With r2SCAN+rVV10, we obtain for the (001) surface of SrAs3 [C2/m] (ending in Sr over As) a surface energy of 0.55 J/m2.

With r2SCAN, we obtain for Sc4Pd2CuGa (0001) [R-3m] (terminated by half a layer of Cu, with Sc beneath) a surface energy of 1.47 J/m2.

Calculations on LaNiB3O7 (001) [Cmme] (terminated by half a layer of B, with 2 B and 5 O beneath) with r2SCAN+U yield a surface energy of 1.57 J/m2.

Calculations on the (10-10) surface of AgF [P63/mmc] (ending in half a plane of F over Ag) with r2SCAN yield a surface energy of 0.48 J/m2.

Calculations on the (101) facet of Zn2MoO4(TeO3) [P21] (Zn-terminated, with O beneath) with r2SCAN yield a surface energy of 0.61 J/m2.

With r2SCAN, we obtain for the (011) surface of ZnCoPdO4 [Imma] (ending in half a plane of Pd over Zn) a surface energy of 1.08 J/m2.

Calculations on Ti4CO (110) [I41md] (terminated by 2 Ti, with CO beneath) with r2SCAN yield a surface energy of 2.88 J/m2.

With r2SCAN, we obtain for Ni2GaO4 (110) [Fd-3m] (terminated by half a layer of O, with half a layer of NiO and NiGaO2 beneath) a surface energy of 1.68 J/m2.

Calculations on Mn3Au11 (100) [C2/m] (terminated by 2 Au, with 2 Au and MnAu beneath) with r2SCAN yield a surface energy of 1.21 J/m2.

With r2SCAN, we obtain for the (001) surface of LiIrB [Fddd] (ending in half a plane of Li over Ir) a surface energy of 2.23 J/m2.

Calculations on ZrFe6Ge6 (10-11) [P6/mmm] (terminated by 2 Ge, with 3 Fe beneath) with r2SCAN yield a surface energy of 1.45 J/m2.

With r2SCAN, we obtain for ZnS2 (100) [Pa-3] (S-terminated, with Zn beneath) a surface energy of 0.32 J/m2.

With r2SCAN+rVV10, we obtain for the (101) surface of BiOS [I4/mmm] (ending in Bi over O) a surface energy of 0.65 J/m2.

Calculations on Ni7Si8 (100) [P2/m] (terminated by half a layer of Ni, with Ni and Si beneath) with r2SCAN yield a surface energy of 1.93 J/m2.

Calculations on Zr2V2C3 (31-1) [C2/m] (V-terminated, with Zr2C3 beneath) with r2SCAN yield a surface energy of 2.03 J/m2.

Calculations on Ag6VF12 (10-11) [R-3] (AgF2-terminated, with Ag beneath) with r2SCAN yield a surface energy of 0.32 J/m2.